Calculated properties

In3Se4 (space group R-3m, No. 166), under 2 GPa pressure / rVV10 / density of electronic states g(E) within roughly 0.2 eV on either side of the Fermi level: 0.185 states/eV per atom
Cu4RbFr3 (space group Pmmm, No. 47), +0.5% equibiaxial strain in (001) / HSE06 hybrid DFT / mean atomic volume: 43.9 Å³/atom